First-principles data

1. oxygen vacancy near the a-Al2O3/a-In3GaZn2O8 interface, 2.6 Å into the amorphous In3GaZn2O8 from interface 1, total charge +1, reaction: H in the O vacancy → the vacancy + H on a nearby anion: HISS (remark: one path at one site in one model; an end point may not be fully relaxed; more than one step, with one saddle converged; the products have a lower arrangement; not checked against measurements) reverse barrier 1.49 eV
2. a regular O atom near the interface of amorphous HfO2 on amorphous InGaZnO4, 1.8 Å into the amorphous HfO2 from interface 2, total charge +1, reaction: O-H → H on another O, sought towards the channel's middle: HISS (remark: one path at one site in one model; the products have a lower arrangement; not checked against measurements) reverse barrier 0.16 eV, reaction energy (final less initial state) 0.73 eV